With PBEsol, we obtain for Ag2Cr2SnS6 (C2) an electron band mass of 0.80 m0.
With LDA, we obtain for Cs1 Pd1 Rb1 Si2 (P3m1, trigonal) an electron band mass of 0.24 m0.
Calculations on YAgSSe (P21) with PBEsol yield an electron band mass of 0.40 m0.
With LDA, we obtain for H8 N2 S2 Si4 (C2/c, monoclinic) an electron band mass of 0.90 m0.